Computed values

tetragonal Ag6MgGe [P4/mmm]; r2SCAN; field gradient Vzz (Mg) -0.51 ×10²¹ V/m²; field gradient's asymmetry (Mg) 0.00; quadrupole coupling size (Mg) 2.48 MHz; highest NQR line (Mg) 0.743 MHz; field gradient Vzz (Ge) -1.86 ×10²¹ V/m²; field gradient's asymmetry (Ge) 0.00